Calculated properties

Compound & Case & Theory & Remark & Result \\
\hline
thermal ALD of IrSi on Si-terminated IrSi(011) (axes b < a < c) from IrCp(CO)2, then Si2Cl6, then H2 & doses: 10 Pa for 2 s then 100 Pa for 10 s then 100 Pa for 10 s, with 5 s purges & a mean-field microkinetic model on r²SCAN+rVV10//rev-vdW-DF2 (worse than guessing on published processes) & this model missed its lab check; growth from the precursor alone may be false; the precursor already loosens a ligand as it lands; the model has no sink for the precursor's carbon, so any that stays limits growth; no growth of IrSi; that may be false, as this functional puts deposition too far uphill & net Ir growth per cycle at 200 °C 0.00 atoms/nm²; net Si growth per cycle at 200 °C 0.00 atoms/nm² \\
thermal Ir ALD (precursor: Ir(COD)Cp, reactant: O$_{2}$, substrate: Ir(211)) & doses: 10 Pa for 2 s then 100 Pa for 10 s, with 5 s purges, cod: 1,5-cyclooctadiene & a mean-field microkinetic model on r²SCAN+rVV10//rev-vdW-DF2 (worse than guessing on published processes) & this model missed its lab check; every site acts as a step edge in the model; the precursor already loosens a ligand as it lands; the model has no sink for the precursor's carbon, so any that stays limits growth; crowding rests on a rough rule; self-limited growth & net Ir growth per cycle at 400 °C 1.6 atoms/nm² \\